[r2SCAN+rVV10 shifted to the HSE06 gap] C16H11OCl (P1): theoretical onset energy in excess of the band gap Eg = 0.00 eV, photon energy hν at the 10 per micron onset of direct absorption = 3.06 eV, linear absorption coefficient (direct transitions, 589 nm) = 0.00 per μm, η_max of an ideal 0.5 μm thick solar cell (direct transitions only) = 4.3 %
[r2SCAN+rVV10 shifted to the HSE06 gap] SnGeSe2 (P2_1/m): theoretical onset energy in excess of the band gap Eg = 0.37 eV, photon energy hν at the 10 per micron onset of direct absorption = 1.92 eV, linear absorption coefficient (direct transitions, 589 nm) = 18 per μm, η_max of an ideal 0.5 μm thick solar cell (direct transitions only) = 21.5 %
[r2SCAN+U shifted to the HSE06 gap] Rb3WF6 (P4/mnc): theoretical onset energy in excess of the band gap Eg = 3.47 eV, photon energy hν at the 10 per micron onset of direct absorption = 7.90 eV, linear absorption coefficient (direct transitions, 589 nm) = 0.00 per μm, η_max of an ideal 0.5 μm thick solar cell (direct transitions only) = 0.1 %
[r2SCAN+rVV10 shifted to the HSE06 gap] Rb2CdZn2Se4 (C2/m): theoretical onset energy in excess of the band gap Eg = 0.57 eV, photon energy hν at the 10 per micron onset of direct absorption = 3.72 eV, linear absorption coefficient (direct transitions, 589 nm) = 0.00 per μm, η_max of an ideal 0.5 μm thick solar cell (direct transitions only) = 4.7 %
[r2SCAN+U shifted to the HSE06 gap] BiMg2CrO6 (Cmcm): theoretical onset energy in excess of the band gap Eg = 0.25 eV, photon energy hν at the 10 per micron onset of direct absorption = 4.18 eV, linear absorption coefficient (direct transitions, 589 nm) = 0.90 per μm, η_max of an ideal 0.5 μm thick solar cell (direct transitions only) = 12.5 %
[r2SCAN shifted to the HSE06 gap] CeV2O6(IO3) (Pbcm): theoretical onset energy in excess of the band gap Eg = 0.00 eV, photon energy hν at the 10 per micron onset of direct absorption = 1.76 eV, linear absorption coefficient (direct transitions, 589 nm) = 12 per μm, η_max of an ideal 0.5 μm thick solar cell (direct transitions only) = 25.7 %
[r2SCAN+U+rVV10 shifted to the HSE06 gap] V2AtCl5 (Pm): theoretical onset energy in excess of the band gap Eg = 0.03 eV, photon energy hν at the 10 per micron onset of direct absorption = 2.22 eV, η_max of an ideal 0.5 μm thick solar cell (direct transitions only) = 19.8 %
[r2SCAN shifted to the HSE06 gap+SOC] Sb2Te3 (C2/m): theoretical onset energy in excess of the band gap Eg = 0.09 eV, photon energy hν at the 10 per micron onset of direct absorption = 1.03 eV, linear absorption coefficient (direct transitions, 589 nm) = 78 per μm, η_max of an ideal 0.5 μm thick solar cell (direct transitions only) = 9.7 %
[r2SCAN+rVV10 shifted to the HSE06 gap] CsLaSnSe3 (P2_1/m): theoretical onset energy in excess of the band gap Eg = 0.11 eV, photon energy hν at the 10 per micron onset of direct absorption = 2.30 eV, linear absorption coefficient (direct transitions, 589 nm) = 2.2 per μm, η_max of an ideal 0.5 μm thick solar cell (direct transitions only) = 26.9 %
[r2SCAN+U shifted to the HSE06 gap] Fr3TiF6 (Immm): theoretical onset energy in excess of the band gap Eg = 4.78 eV, photon energy hν at the 10 per micron onset of direct absorption = 7.87 eV, linear absorption coefficient (direct transitions, 589 nm) = 0.00 per μm, η_max of an ideal 0.5 μm thick solar cell (direct transitions only) = 0.4 %
[r2SCAN+rVV10 shifted to the HSE06 gap] CsRbAuAs (P2_1/m): theoretical onset energy in excess of the band gap Eg = 0.22 eV, photon energy hν at the 10 per micron onset of direct absorption = 2.35 eV, linear absorption coefficient (direct transitions, 589 nm) = 2.4 per μm, η_max of an ideal 0.5 μm thick solar cell (direct transitions only) = 23.5 %
[r2SCAN shifted to the HSE06 gap] YAuSnS3 (Cmcm): theoretical onset energy in excess of the band gap Eg = 0.65 eV, photon energy hν at the 10 per micron onset of direct absorption = 2.27 eV, linear absorption coefficient (direct transitions, 589 nm) = 1.7 per μm, η_max of an ideal 0.5 μm thick solar cell (direct transitions only) = 17.2 %
[r2SCAN shifted to the HSE06 gap] SrTbCuSe3 (Cmcm) (remark: 4f levels left out): theoretical onset energy in excess of the band gap Eg = 0.69 eV, photon energy hν at the 10 per micron onset of direct absorption = 3.52 eV, linear absorption coefficient (direct transitions, 589 nm) = 0.028 per μm, η_max of an ideal 0.5 μm thick solar cell (direct transitions only) = 10.2 %
[r2SCAN+rVV10 shifted to the HSE06 gap] C32H22O2 (P-1): theoretical onset energy in excess of the band gap Eg = 0.04 eV, photon energy hν at the 10 per micron onset of direct absorption = 2.39 eV
[r2SCAN+rVV10 shifted to the HSE06 gap] Ge3Te2Se (Pmmn): theoretical onset energy in excess of the band gap Eg = 0.12 eV, photon energy hν at the 10 per micron onset of direct absorption = 0.93 eV, linear absorption coefficient (direct transitions, 589 nm) = 140 per μm, η_max of an ideal 0.5 μm thick solar cell (direct transitions only) = 15.0 %
[r2SCAN+U+rVV10 shifted to the HSE06 gap] NaTiSnCl6 (C2/c): theoretical onset energy in excess of the band gap Eg = 0.10 eV, photon energy hν at the 10 per micron onset of direct absorption = 3.48 eV, linear absorption coefficient (direct transitions, 589 nm) = 0.00 per μm, η_max of an ideal 0.5 μm thick solar cell (direct transitions only) = 6.3 %
[r2SCAN shifted to the HSE06 gap] LuBi2O4Cl (P4/mmm): theoretical onset energy in excess of the band gap Eg = 0.44 eV, photon energy hν at the 10 per micron onset of direct absorption = 4.65 eV, linear absorption coefficient (direct transitions, 589 nm) = 0.00 per μm, η_max of an ideal 0.5 μm thick solar cell (direct transitions only) = 4.6 %
[r2SCAN+rVV10 shifted to the HSE06 gap] TlHgInF2 (P2_1/m): theoretical onset energy in excess of the band gap Eg = 0.68 eV, photon energy hν at the 10 per micron onset of direct absorption = 1.76 eV, linear absorption coefficient (direct transitions, 589 nm) = 18 per μm, η_max of an ideal 0.5 μm thick solar cell (direct transitions only) = 0.6 %
[r2SCAN+rVV10 shifted to the HSE06 gap] Cs2Rb2BeAs2 (R-3m): theoretical onset energy in excess of the band gap Eg = 0.74 eV, photon energy hν at the 10 per micron onset of direct absorption = 2.45 eV, linear absorption coefficient (direct transitions, 589 nm) = 0.46 per μm, η_max of an ideal 0.5 μm thick solar cell (direct transitions only) = 12.9 %
[r2SCAN+rVV10 shifted to the HSE06 gap] KThSb2Se6 (P2_1/c): theoretical onset energy in excess of the band gap Eg = 0.39 eV, photon energy hν at the 10 per micron onset of direct absorption = 1.64 eV, linear absorption coefficient (direct transitions, 589 nm) = 16 per μm, η_max of an ideal 0.5 μm thick solar cell (direct transitions only) = 21.4 %
[r2SCAN+rVV10 shifted to the HSE06 gap] C20H14N6PdS4 (P-1): theoretical onset energy in excess of the band gap Eg = 0.12 eV, photon energy hν at the 10 per micron onset of direct absorption = 1.24 eV, linear absorption coefficient (direct transitions, 589 nm) = 0.70 per μm, η_max of an ideal 0.5 μm thick solar cell (direct transitions only) = 12.1 %
[r2SCAN+U shifted to the HSE06 gap] Fe5Sb(PO4)6 (P1): theoretical onset energy in excess of the band gap Eg = 0.52 eV, photon energy hν at the 10 per micron onset of direct absorption = 3.82 eV, linear absorption coefficient (direct transitions, 589 nm) = 0.00 per μm, η_max of an ideal 0.5 μm thick solar cell (direct transitions only) = 2.4 %
[r2SCAN shifted to the HSE06 gap] BiInO4 (P2/c): theoretical onset energy in excess of the band gap Eg = 0.07 eV, photon energy hν at the 10 per micron onset of direct absorption = 2.68 eV, linear absorption coefficient (direct transitions, 589 nm) = 6.4 per μm, η_max of an ideal 0.5 μm thick solar cell (direct transitions only) = 29.6 %
[r2SCAN shifted to the HSE06 gap] YZn3N3 (P6_3/mmc): theoretical onset energy in excess of the band gap Eg = 0.03 eV, photon energy hν at the 10 per micron onset of direct absorption = 3.25 eV, linear absorption coefficient (direct transitions, 589 nm) = 2.8 per μm, η_max of an ideal 0.5 μm thick solar cell (direct transitions only) = 24.2 %
[r2SCAN+rVV10 shifted to the HSE06 gap] ScPSe2S2 (P-1): theoretical onset energy in excess of the band gap Eg = 0.26 eV, photon energy hν at the 10 per micron onset of direct absorption = 3.22 eV, linear absorption coefficient (direct transitions, 589 nm) = 0.33 per μm, η_max of an ideal 0.5 μm thick solar cell (direct transitions only) = 14.9 %
[r2SCAN+rVV10 shifted to the HSE06 gap] NbOIBr (C2): theoretical onset energy in excess of the band gap Eg = 0.44 eV, photon energy hν at the 10 per micron onset of direct absorption = 2.98 eV, linear absorption coefficient (direct transitions, 589 nm) = 2.3 per μm, η_max of an ideal 0.5 μm thick solar cell (direct transitions only) = 16.5 %
[r2SCAN+U shifted to the HSE06 gap] K2NiPd3F12 (P1): theoretical onset energy in excess of the band gap Eg = 0.15 eV, photon energy hν at the 10 per micron onset of direct absorption = 2.96 eV, linear absorption coefficient (direct transitions, 589 nm) = 0.00 per μm, η_max of an ideal 0.5 μm thick solar cell (direct transitions only) = 12.5 %
[r2SCAN shifted to the HSE06 gap] Sr2PtO4 (Pbam): theoretical onset energy in excess of the band gap Eg = 0.28 eV, photon energy hν at the 10 per micron onset of direct absorption = 4.45 eV, linear absorption coefficient (direct transitions, 589 nm) = 0.00 per μm, η_max of an ideal 0.5 μm thick solar cell (direct transitions only) = 6.4 %
[r2SCAN shifted to the HSE06 gap] NaRu(CO3)2 (R-3): theoretical onset energy in excess of the band gap Eg = 0.09 eV, photon energy hν at the 10 per micron onset of direct absorption = 2.67 eV, linear absorption coefficient (direct transitions, 589 nm) = 0.00 per μm, η_max of an ideal 0.5 μm thick solar cell (direct transitions only) = 8.9 %
[r2SCAN+rVV10 shifted to the HSE06 gap] Rb6Sn5I6F10 (C2/m): theoretical onset energy in excess of the band gap Eg = 0.00 eV, photon energy hν at the 10 per micron onset of direct absorption = 2.16 eV, linear absorption coefficient (direct transitions, 589 nm) = 0.00 per μm, η_max of an ideal 0.5 μm thick solar cell (direct transitions only) = 19.3 %
[r2SCAN+rVV10 shifted to the HSE06 gap] Ag2HgSiTe2Se2 (C2): theoretical onset energy in excess of the band gap Eg = 0.10 eV, photon energy hν at the 10 per micron onset of direct absorption = 1.91 eV, linear absorption coefficient (direct transitions, 589 nm) = 12 per μm, η_max of an ideal 0.5 μm thick solar cell (direct transitions only) = 28.9 %
[r2SCAN+U shifted to the HSE06 gap] Co3Mn2Cr3O16 (Cm): theoretical onset energy in excess of the band gap Eg = 0.07 eV, photon energy hν at the 10 per micron onset of direct absorption = 2.45 eV, linear absorption coefficient (direct transitions, 589 nm) = 1.0 per μm, η_max of an ideal 0.5 μm thick solar cell (direct transitions only) = 18.5 %